At the HSE06 (partly with r²SCAN force constants) + T-matrix and Boltzmann transport level, substitutional Pt on the Zn site in wurtzite ZnO (P63mc, hexagonal) (charge state -1, 1 unpaired electron, off-centre Pt, no phonon scattering by free carriers, 1×10^20 cm^-3 defects, averaged over crystal directions) (remark: the same calculation in r2SCAN missed its lab check on dopants that give free carriers; leaves out scattering by the defect's spin or reorientation) shows a lattice thermal conductivity at 300 K with defect scattering from the mass difference only of 33.4 W m-1 K-1.
According to HSE06 hybrid DFT, Ni on Ti's site in tetragonal SrTiO3 (I4/mcm) (charge -1, spin 1/2, about C1 symmetry, nucleus: O with 1 Ni at 1.92 Å, 1 Ti at 1.92 Å and 4 Sr at 2.66 to 2.79 Å, 1.92 Å from the atom with the most spin) (remark: some of the distortion may be the host's own) has an a_iso(¹⁷O) of -10.0 MHz, an A_dip(¹⁷O) (A∥ = A_iso + 2A_dip) of 2.03 MHz, an oxygen-17 quadrupole coupling constant (QCC) of -5.16 MHz, a quadrupolar asymmetry parameter ηQ of 0.01, a Voronoi spin population of the atom of -0.021 electrons and a net s-electron spin within the atom's projector augmented-wave sphere of 0.001 electrons.
At the harmonic transition-state theory on RPBE//rev-vdW-DF2 level, AlH2I* → AlH2* + I* on the Al-terminated Ni2Al3(10-11) surface shows a log10(kf/s⁻¹) at 200 °C of 10.1, a log10(kf/s⁻¹) at 300 °C of 10.5, a log10(kf/s⁻¹) at 400 °C of 10.9, a log10 of the backward rate constant in site⁻¹ s⁻¹ at 300 °C and unit coverages of 9.1 and a log₁₀ of the surface reaction probability per collision from the gas phase at 300 °C of 0.0.
At the r2SCAN meta-GGA level, an interstitial Zr atom in amorphous hydrogenated silicon carbonitride, a-SiCN:H, containing 39 at.% H (defect charge +1, energetically preferred site of each cell, arithmetic mean over cells) (remark: this method missed its lab check; the glass is a bond-switching model) shows a shortest Zr–X distance (X = any atom) of 1.96 Å.
At the r²SCAN+rVV10 level, the reaction Ga(C2H5)3(g) → Ga(C2H5)2* + C2H5* (dissociative adsorption; Ga(C2H5)2 goes to the P atom and C2H5 to the Ga atom) at the two atoms of one dimer (bare Ga and bare P) on clean GaP(001)-2×4 with mixed dimers (2.36 nm² cell) (remark: not checked against measurements) shows an adsorption energy prior to reaction, negative for binding of -1.16 eV and an overall reaction energy, from the separated reactants to the product of -1.61 eV.
At the HISS level, interstitial O near the interface of SiO2 on Si(001) subjected to 1.5% biaxial tensile strain (5.1 Å inward from interface 2 in amorphous SiO2, bonded to 1 O + 1 Si at q = 0 and to 2 Si at q = -2) (remark: one site in one model; the defect moves or rebonds away from this site; its depth differs with its charge; the same calculation in HSE06 missed its lab check) shows an ε(0/-1) − E_VBM, Si of 0.21 eV.
According to HISS, interstitial O near the interface of amorphous Al2O3 on amorphous InGaZnO4 (1.5 Å into the amorphous InGaZnO4 from interface 2, bonded to 1 Al + 1 O at charge 0, bonded to 1 Al + 2 In at charge -2, Fermi level at the VBM of amorphous InGaZnO4, against O2 molecules) (remark: one site in one model; not converged with the cell's size; not checked against measurements) has a formation energy (q = -1) of 3.45 eV.
At the PBEsol on rescaled r²SCAN geometries level, Cl bound to the C vacancy in WC (P-6m2, hexagonal) (remark: not checked against measurements; the small cell strains the interstitial, raising its energy) shows a log₁₀ cv for 50% Cl trapping at 100 °C (cv in vacancies per host atom) of -104.4, a log₁₀ cv for 50% Cl trapping at 400 °C (cv in vacancies per host atom) of -57.6 and a log₁₀ cv for 50% Cl trapping at 800 °C (cv in vacancies per host atom) of -35.9.
At the transition-state theory with Eckart tunneling on PBE0-D3(BJ)//ωB97X-D3(BJ) level, the gas-phase protolysis SiH2Cl2 + PH3 → PH2SiHCl2 + H2 (remark: the same calculation in ωB97M-V missed its lab check on rates) shows a decadic logarithm of the reaction rate constant in cm³ per molecule per second at 100 °C in the high-pressure limit of -40.7, a decadic logarithm of the reaction rate constant in cm³ per molecule per second at 200 °C in the high-pressure limit of -35.2, a decadic logarithm of the reaction rate constant in cm³ per molecule per second at 300 °C in the high-pressure limit of -31.4 and a decadic logarithm of the reaction rate constant in cm³ per molecule per second at 400 °C in the high-pressure limit of -28.6.
According to ωB97M-V//ωB97X-D3(BJ), gaseous NiMe2(tmeda)⁺ (cation of: dimethyl(tetramethylethylenediamine)nickel) has a GS spin multiplicity of 2.
At the PBEsol ΔSCF on r²SCAN+rVV10 geometries level, a C atom (in C5H2F6O2; bonded to O and 2 C, and to Ge of the surface) of reacted hexafluoroacetylacetone (enol) (inserted into a surface Ge-Si bond) on dimer-reconstructed Si0.5Ge0.5(100) bearing OH on Si and H on Ge in all dimers, in an alternating left-right pattern along the row (coverage 0.82 × 10¹⁴ cm⁻²) (remark: not checked against measurements; one random arrangement of the alloy; other products may be lower) shows a chemical shift in C 1s binding energy against C bonded to O and 2 C in gaseous 1,1,1,5,5,5-hexafluoro-2,4-pentanedione (bonds of 1.23, 1.43 and 1.54 Å to heavy atoms) of -3.20 eV.
At the PBEsol on HSE06 geometries level, substitutional Sc on the Hf site in hafnon (HfSiO4) (charge 0, spin 1/2, about C1 symmetry, nucleus: Sc with 8 O at 2.08 to 2.71 Å, part of the defect, 2.71 Å from the atom with the most spin) (remark: transition-metal guests' couplings missed their lab check; a lower, rearranged state exists) shows an a_iso(⁴⁵Sc) of -3.84 MHz and an axial anisotropic part b of the scandium-45 hyperfine tensor (A∥ = a + 2b) of 0.73 MHz.
At the HSE06 hybrid DFT level, Li on Ga's site next to Si on Ga's site in β-Ga2O3 (C2/m) (in its lowest form at each charge) (remark: the supercell may bias an open shell's anisotropy; not checked against measurements) shows a dΔE_f/dε for (001) in-plane biaxial strain (positive in tension), q = +1, εF = 0 at the VBM of -10 meV/% and a slope of defect formation energy vs. tensile strain, uniaxial stress along [100], charge +1, Fermi level at the valence band edge of -22 meV/%.
At the transition-state theory on rev-vdW-DF2//r²SCAN+rVV10 level, the reaction B(C2H5)3(g) + H* → B(C2H5)2* + C2H6(g) (exchange with a surface group; the molecule's C atom bonds to the surface group's H atom, and the rest of the molecule stays on the surface) at a surface Al atom on hydrogen-covered AlN(0001) (top layer 75% H-covered, surface cell of 1.00 nm²) (remark: not checked against measurements) shows a common logarithm of the rate coefficient in s⁻¹ for reaction from the adsorbed state at T = 1100 °C of 8.0, a common logarithm of the rate coefficient in s⁻¹ for reaction from the adsorbed state at T = 1350 °C of 8.7 and a common logarithm of the rate coefficient in s⁻¹ for reaction from the adsorbed state at T = 1600 °C of 9.2.
According to LAK on r²SCAN geometries, an O atom (neighbours Zn at 1.84 Å (which has 4 O), Ga at 1.87 Å (4 O), In at 2.16 Å (6 O); 2.16 Å from the defect) at an O vacancy (charge +2; the missing O was bonded to 1 In, 1 Ga and 1 Zn; nearest metals In at 2.1 Å, Ga at 2.1 Å, Zn at 2.4 Å, In at 3.2 Å and Ga at 3.3 Å) in amorphous In-Ga-Zn oxide (In:Ga:Zn = 3:1:1) (remark: such values missed their lab check; a learned potential made the glass) has a NQCC C_Q for ¹⁷O of 3.78 MHz and a ηQ of 0.74.
According to LAK on r²SCAN geometries, an O atom (bonded to 3 In and 1 Zn; 3.04 Å from the defect) at an O vacancy holding two H (charge 0; as two H on metals; the missing O was bonded to 2 In and 2 Zn; nearest metals Zn at 2.0 Å, In at 2.1 Å, Zn at 2.5 Å, In at 2.7 Å and In at 3.4 Å) in a-In-Zn-O (cation ratio In:Zn = 1:1) (remark: such values missed their lab check; a learned potential made the glass; the structure isn't a minimum in HSE06) has a NQCC C_Q for ¹⁷O of -1.90 MHz.